Computed values

At the PBE0-D3(BJ) level, the gas-phase reaction AsI3 → AsI2 + I shows an As-I bond length to the leaving ligand in the reactant of 2.553 Å, a total Wiberg-Mayer bond order to the leaving ligand of 0.99, a relaxed force constant (1/compliance constant) of the scissile bond of 147 N/m, a Bader charge of the leaving ligand in the reactant of -0.20 e and a De to unrelaxed fragments of 216 kJ/mol.